Simulation summary

RuAl/Hf0.5Zr0.5O2/RuAl capacitor (polar Pca2_1 (001) film, (110) electrodes, short-circuited), 8 cation planes thick, ordered alloy, CsCl-type RuAl strained to fit the film, abrupt single-domain model, polarization counted from cubic fluorite, with 1/2 H added for each outermost cation at its top interface, polarized away from the top interface, at the interface that the polarization points away from; r²SCAN+rVV10 (remark: not checked against measurements); H(film)–Ru(electrode) contacts per unit interface area: 6.3 per nm²; minimum distance between H in the film and Ru in the electrode: 1.66 angstrom; average H–Ru contact length (H in the film, Ru in the electrode): 1.80 angstrom; O(film)–Al(electrode) contacts per unit interface area: 7.6 per nm²; minimum distance between O in the film and Al in the electrode: 1.80 angstrom; average O–Al contact length (O in the film, Al in the electrode): 1.87 angstrom